Computed values

crystal & system & functional & remark & thermochemical threshold Eth(0 K) [eV] \\
\hline
the gas-phase dissociative ionization e⁻ + AlCl(NMe2)2 → AlCl(NMe2) + NMe2⁺ (rearranged) + 2 e⁻ & - & ωB97M-V//ωB97X-D3(BJ) & not checked against measurements & 9.73 \\
gas-phase dissociative electron attachment e⁻ + AlMe2(CH2Ph) → AlMe(CH2Ph) + CH3⁻ & - & CCSD(T)//ωB97X-D3(BJ) & not checked against measurements & 3.49 \\
gas-phase dissociative ionization e⁻ + Hdmamp → CH2NMe2⁺ + (CH3)2COH + 2 e⁻ & parent molecule: 1-dimethylamino-2-methyl-2-propanol & CCSD(T)//ωB97X-D3(BJ) & - & 8.79 \\
reaction BCl₂(NC₄H₈)(g) + e⁻ → BCl(NC₄H₈)⁺(g) + Cl(g) + 2e⁻ & ligand: pyrrolidino & r²SCAN-D4//ωB97X-D3(BJ) & not checked against measurements & 11.39 \\
gas-phase dissociative ionization e⁻ + BCl2(iPr-amd) → BCl(iPr-amd)⁺ + Cl + 2 e⁻ & iPr-amd: N,N'-diisopropylacetamidinato & ωB97M-V//ωB97X-D3(BJ) & not checked against measurements & 9.69 \\
gas-phase dissociative ionization e⁻ + B(NH2)(NHtBu)2 → B(NHtBu)2 + NH2⁺ + 2 e⁻ & - & r²SCAN-D4//ωB97X-D3(BJ) & not checked against measurements & 15.87 \\
the gas-phase dissociative electron attachment e⁻ + NbF5(NMe3) → NbF4(NMe3)⁻ + F & - & B2GP-PLYP-D3(BJ)//ωB97X-D3(BJ) & not checked against measurements & 4.81 \\
gas-phase dissociative electron attachment e⁻ + CrCp(NH2) → Cr(NH2)⁻ + Cp & - & CCSD(T)//ωB97X-D3(BJ) & not checked against measurements & 3.13 \\
gas-phase ion-pair formation e⁻ + WCl5(SMe) → WCl5⁻ + SMe⁺ (rearranged) + e⁻ & - & r²SCAN-D4//ωB97X-D3(BJ) & not checked against measurements & 6.49 \\
gas-phase dissociative electron attachment e⁻ + AsMe2(tBu) → AsMe2 + tBu⁻ & - & B2GP-PLYP-D3(BJ)//ωB97X-D3(BJ) & not checked against measurements & 2.57 \\
gas-phase ion-pair formation e⁻ + PtMe2(PMe3) → PtMe2⁻ + PMe3⁺ + e⁻ & - & PBE0-D3(BJ)//ωB97X-D3(BJ) & not checked against measurements & 8.55 \\
gas-phase dissociative electron attachment e⁻ + Si(CH2SiMe3)Cl3 → Si(CH2SiMe3)Cl2 + Cl⁻ & - & CCSD(T)//ωB97X-D3(BJ) & not checked against measurements & 1.26 \\